Calculated properties

Formula; Symmetry; Functional; Result
Zn₆Ni₇Ge₂; Fd-3m, #227; r2SCAN meta-GGA; "second-order elastic constant C11 196 GPa; second-order elastic constant C12 140 GPa; second-order elastic constant C44 94.1 GPa"
Ag₅Mg₂; C2/c, #15; r2SCAN meta-GGA; second-order elastic constant C46 -8.2 GPa
V₃Sc₂Si₄; P2₁/c, #14; r2SCAN meta-GGA; "second-order elastic constant C44 103 GPa; second-order elastic constant C55 102 GPa; second-order elastic constant C66 132 GPa; second-order elastic constant C15 -0.1 GPa; second-order elastic constant C25 -9.1 GPa; second-order elastic constant C35 -4.2 GPa"
LiZnSb; F-43m; r2SCAN meta-GGA; "second-order elastic constant C11 80.3 GPa; second-order elastic constant C12 30.9 GPa; second-order elastic constant C44 37.4 GPa"
GaMnRbF₆; P312, #149; r²SCAN+U; "second-order elastic constant C11 75.6 GPa; second-order elastic constant C12 45.1 GPa; second-order elastic constant C13 21.7 GPa; second-order elastic constant C33 36.6 GPa; second-order elastic constant C44 14.2 GPa; second-order elastic constant C15 -5.7 GPa"
Fe4GeO8; C2/m; r²SCAN+U; "second-order elastic constant C44 77.4 GPa; second-order elastic constant C55 51.8 GPa; second-order elastic constant C66 67.2 GPa; second-order elastic constant C15 -25.8 GPa; second-order elastic constant C25 -7.3 GPa; second-order elastic constant C35 -10.1 GPa"
ZnNiSi; P4/nmm, #129; r2SCAN meta-GGA; "second-order elastic constant C11 197 GPa; second-order elastic constant C12 57.6 GPa; second-order elastic constant C13 107 GPa; second-order elastic constant C33 264 GPa; second-order elastic constant C44 37.6 GPa; second-order elastic constant C66 43.3 GPa"
Ga₃PtBa₄; Pmm2, #25; r2SCAN meta-GGA; "second-order elastic constant C11 48.2 GPa; second-order elastic constant C12 13.3 GPa; second-order elastic constant C13 21.1 GPa; second-order elastic constant C22 51.5 GPa; second-order elastic constant C23 25.3 GPa; second-order elastic constant C33 34.3 GPa"
Ge₇Si₂₅; P1, #1; r2SCAN meta-GGA; "second-order elastic constant C11 188 GPa; second-order elastic constant C12 38.8 GPa; second-order elastic constant C13 48.1 GPa; second-order elastic constant C22 197 GPa; second-order elastic constant C23 38.7 GPa; second-order elastic constant C33 188 GPa"
potassium Kurrol's salt (KPO₃); -; r2SCAN meta-GGA; "second-order elastic constant C11 33.1 GPa; second-order elastic constant C12 18.8 GPa; second-order elastic constant C13 23.4 GPa; second-order elastic constant C22 81.4 GPa; second-order elastic constant C23 14.2 GPa; second-order elastic constant C33 49.9 GPa"
BaAsF₅; Pbcm, #57; r2SCAN meta-GGA; "second-order elastic constant C44 27.7 GPa; second-order elastic constant C55 24.6 GPa; second-order elastic constant C66 8.9 GPa"
Ga₂In₅Y₄; P2/m, #10; r2SCAN meta-GGA; "second-order elastic constant C11 94.3 GPa; second-order elastic constant C12 46.5 GPa; second-order elastic constant C13 44.0 GPa; second-order elastic constant C22 63.8 GPa; second-order elastic constant C23 63.8 GPa; second-order elastic constant C33 103 GPa"
GaLaSe₂; Pm, #6; r²SCAN+rVV10; "second-order elastic constant C11 102 GPa; second-order elastic constant C12 47.4 GPa; second-order elastic constant C13 38.6 GPa; second-order elastic constant C22 103 GPa; second-order elastic constant C23 38.9 GPa; second-order elastic constant C33 138 GPa"
VTaGeC; P-6m2, #187; r2SCAN meta-GGA; "second-order elastic constant C11 304 GPa; second-order elastic constant C12 136 GPa; second-order elastic constant C13 168 GPa; second-order elastic constant C33 302 GPa; second-order elastic constant C44 169 GPa"
AuPd₂Sc; P4/mmm, #123; r2SCAN meta-GGA; "second-order elastic constant C11 217 GPa; second-order elastic constant C12 136 GPa; second-order elastic constant C13 124 GPa; second-order elastic constant C33 230 GPa; second-order elastic constant C44 76.9 GPa; second-order elastic constant C66 89.7 GPa"
MgSrSi₂; Pnma, #62; r2SCAN meta-GGA; "second-order elastic constant C11 121 GPa; second-order elastic constant C12 24.5 GPa; second-order elastic constant C13 27.2 GPa; second-order elastic constant C22 118 GPa; second-order elastic constant C23 21.1 GPa; second-order elastic constant C33 126 GPa"
Ag₂MnB₂O₆; R-3, #148; r²SCAN+U; "second-order elastic constant C11 257 GPa; second-order elastic constant C12 73.2 GPa; second-order elastic constant C13 95.0 GPa; second-order elastic constant C33 152 GPa; second-order elastic constant C44 16.7 GPa; second-order elastic constant C14 -14.1 GPa"
V₂I₃Br; C2/m, #12; r²SCAN+U+rVV10; second-order elastic constant C46 -7.3 GPa
MgAgPO₄; P-1, #2; r2SCAN meta-GGA; "second-order elastic constant C45 -4.1 GPa; second-order elastic constant C46 -2.7 GPa; second-order elastic constant C56 4.8 GPa"
TcH₃C₂O₂Cl₂; P-1, #2; r²SCAN+rVV10; "second-order elastic constant C45 0.7 GPa; second-order elastic constant C46 2.5 GPa; second-order elastic constant C56 -1.5 GPa"
Sc2(SeO3)2(SeO4); P21/c; r2SCAN meta-GGA; second-order elastic constant C46 -4.3 GPa
VW2Mo2; C2/m; r2SCAN meta-GGA; second-order elastic constant C46 -27.1 GPa
Mn₂Si; Immm, #71; r2SCAN meta-GGA; "second-order elastic constant C44 92.4 GPa; second-order elastic constant C55 43.6 GPa; second-order elastic constant C66 63.2 GPa"
Bi₂AgO₃F; P2₁/m, #11; r²SCAN+rVV10; "second-order elastic constant C11 79.5 GPa; second-order elastic constant C12 40.9 GPa; second-order elastic constant C13 47.7 GPa; second-order elastic constant C22 149 GPa; second-order elastic constant C23 50.7 GPa; second-order elastic constant C33 71.6 GPa"